Calculated properties

r²SCAN run on AgYCaS3 (No. 63) finished: minimum silver–sulfur bond distance d_min = 2.48 Å, minimum yttrium–sulfur bond distance d_min = 2.77 Å, minimum calcium–sulfur bond distance d_min = 2.83 Å
r²SCAN+U run on V4MgO10 (No. 6) finished: bulk modulus B = 89 GPa